[rSCAN] chalcopyrite AgGaS2 (I-42d): enthalpy of formation = -0.65 eV atom⁻¹ [experimental value: formation enthalpy -302.8 kJ/mol, or -0.7846 eV/atom (298 K, EMF)]